{"formula": "interstitial hydrogen in amorphous indium tin zinc oxide (In:Sn:Zn = 4:1:1)", "case": "charge +1, as a hydroxyl whose O is bonded to In at 2.10 Å, In at 2.19 Å, In at 2.29 Å, with the next O 1.57 Å from H", "xc": "DFT-r2SCAN", "remark": "a learned potential made the glass; this method's wavenumbers just missed their lab check", "harmonic O-H stretch wavenumber [cm-1]": 2756, "O-H bond length [Å]": 1.012, "Bader charge of H [e]": 0.63}
{"formula": "interstitial H in amorphous In-Zn oxide (In:Zn = 1:1)", "case": "charge +1, as a hydroxyl whose O is bonded to Zn at 1.99 Å, Zn at 2.04 Å, In at 2.33 Å, with the next O 1.72 Å from H", "xc": "DFT-r2SCAN", "remark": "a learned potential made the glass; this method's wavenumbers just missed their lab check", "harmonic O-H stretch wavenumber [cm-1]": 3198, "O-H bond length [Å]": 0.991, "Bader charge of H [e]": 0.61}
{"formula": "interstitial hydrogen in amorphous indium hafnium zinc oxide (In:Hf:Zn = 3:1:2)", "case": "charge -1, as a hydroxyl whose O is bonded to In at 2.14 Å, In at 2.31 Å, In at 2.46 Å, with the next O 1.96 Å from H", "xc": "DFT-r2SCAN", "remark": "a learned potential made the glass; this method's wavenumbers just missed their lab check", "harmonic O-H stretch wavenumber [cm-1]": 3286, "O-H bond length [Å]": 0.989, "Bader charge of H [e]": 0.61}
{"formula": "H interstitial in amorphous In-Ti-O (In:Ti = 5:1)", "case": "charge +1, as a hydroxyl whose O is bonded to In at 2.15 Å, In at 2.23 Å, In at 2.32 Å, with the next O 1.82 Å from H", "xc": "DFT-r2SCAN", "remark": "a learned potential made the glass; this method's wavenumbers just missed their lab check", "harmonic O-H stretch wavenumber [cm-1]": 3184, "O-H bond length [Å]": 0.994, "Bader charge of H [e]": 0.61}
{"formula": "interstitial hydrogen in amorphous indium silicon zinc oxide (In:Si:Zn = 3:1:2)", "case": "charge +1, as a hydroxyl whose O is bonded to In at 2.10 Å, In at 2.16 Å, with the next O 1.99 Å from H", "xc": "DFT-r2SCAN", "remark": "a learned potential made the glass; this method's wavenumbers just missed their lab check", "harmonic O-H stretch wavenumber [cm-1]": 3424, "O-H bond length [Å]": 0.982, "Bader charge of H [e]": 0.60}
{"formula": "interstitial H in amorphous Ga-Sn oxide (Ga:Sn = 1:1)", "case": "charge +1, as a hydroxyl whose O is bonded to Ga at 2.11 Å, Sn at 2.11 Å, Ga at 2.11 Å, with the next O 1.96 Å from H", "xc": "DFT-r2SCAN", "remark": "a learned potential made the glass; this method's wavenumbers just missed their lab check", "harmonic O-H stretch wavenumber [cm-1]": 3448, "O-H bond length [Å]": 0.980, "Bader charge of H [e]": 0.61}
{"formula": "interstitial H in amorphous In-Ga-Zn oxide (In:Ga:Zn = 2:3:1)", "case": "charge +1, as a hydroxyl whose O is bonded to Zn at 2.02 Å, In at 2.19 Å, In at 2.25 Å, with the next O 1.59 Å from H", "xc": "DFT-r2SCAN", "remark": "a learned potential made the glass; this method's wavenumbers just missed their lab check", "harmonic O-H stretch wavenumber [cm-1]": 2703, "O-H bond length [Å]": 1.017, "Bader charge of H [e]": 0.64}
{"formula": "hydrogen interstitial in melt-quenched amorphous InGaZnO4 (270 K/ps)", "case": "charge +1, as a hydroxyl whose O is bonded to Zn at 1.98 Å, Zn at 1.99 Å, In at 2.13 Å, with the next O 1.47 Å from H", "xc": "DFT-r2SCAN", "remark": "a learned potential made the glass; this method's wavenumbers just missed their lab check", "harmonic O-H stretch wavenumber [cm-1]": 2461}